{"compound": "InLaO3", "space_group": "P63/mmc", "system": "(11-20)-oriented surface, terminated by InLaO3 over InLaO3, from the bulk band edges", "method": "DFT-r2SCAN", "ionization potential (IP) [eV]": 5.6}
{"compound": "Na2Te", "space_group": "Fm-3m", "system": "(331) surface, ending in Na over Te, from the bulk band edges", "method": "r²SCAN+rVV10", "ionization potential (IP) [eV]": 4.8}
{"compound": "O3W", "space_group": "P212121", "system": "(010)-oriented surface, terminated by half a layer of WO over O, from the bulk band edges", "method": "DFT-r2SCAN", "ionization potential (IP) [eV]": 8.8}
{"compound": "Ga2O4Sr", "space_group": "P21/c", "system": "(10-1)-oriented surface, terminated by half a layer of Sr over 2 O, from the bulk band edges", "method": "DFT-r2SCAN", "ionization potential (IP) [eV]": 5.3}
{"compound": "B2Cu2O6Sr", "space_group": "I4/mcm", "system": "(101)-oriented surface, terminated by O over Cu, from the bulk band edges", "method": "DFT-HSE06", "ionization potential (IP) [eV]": 6.3}
{"compound": "Ga4MgMnSe8", "space_group": "P-4", "system": "(102)-oriented surface, terminated by MgGa2Se3 over Se, from the bulk band edges", "method": "r²SCAN+rVV10", "ionization potential (IP) [eV]": 6.2}
{"compound": "CuMgP", "space_group": "Pnma", "system": "(100)-oriented surface, terminated by Mg over Cu, from the bulk band edges", "method": "DFT-HSE06", "ionization potential (IP) [eV]": 2.7}
{"compound": "AgCrP2S6", "space_group": "P2/c", "system": "(100)-oriented surface, terminated by S over 2 S, from the bulk band edges", "method": "r²SCAN+rVV10", "ionization potential (IP) [eV]": 6.2}
{"compound": "AlGdO3", "space_group": "Imma", "system": "(121)-oriented surface, terminated by 2 O over O, from the bulk band edges", "method": "DFT-HSE06", "ionization potential (IP) [eV]": 7.8}
{"compound": "Ba2Mg12Sn7", "space_group": "P-3", "system": "(11-20)-oriented surface, terminated by Sn over Mg, from the bulk band edges", "method": "DFT-r2SCAN", "ionization potential (IP) [eV]": 2.9}
{"compound": "GeHf3O8", "space_group": "P-43m", "system": "(110)-oriented surface, terminated by 2 O over 2 Hf, from the bulk band edges", "method": "DFT-HSE06", "ionization potential (IP) [eV]": 7.8}
{"compound": "half-Heusler NiSbSc", "system": "(111)-oriented surface, terminated by Sc over Ni, from the bulk band edges", "method": "DFT-HSE06", "ionization potential (IP) [eV]": 3.5}
{"compound": "Au2SnF8", "space_group": "P-1", "system": "(01-1) surface, ending in F over F and F, from the bulk band edges", "method": "DFT-HSE06", "ionization potential (IP) [eV]": 10.0}
{"compound": "ordered Mg0.5Cd0.25Zn0.25S", "space_group": "I-42m", "system": "(110)-oriented surface, terminated by S over 2 Mg, from the bulk band edges", "method": "DFT-HSE06", "ionization potential (IP) [eV]": 6.8}
{"compound": "La2LiO6Sb", "space_group": "P21/c", "system": "(010)-oriented surface, terminated by O over O and La, from the bulk band edges", "method": "DFT-r2SCAN", "ionization potential (IP) [eV]": 6.5}
{"compound": "H7N2O5PV", "space_group": "P21", "system": "(001)-oriented surface, terminated by H over H, N and H, from the bulk band edges", "method": "r²SCAN+U+rVV10", "ionization potential (IP) [eV]": 3.8}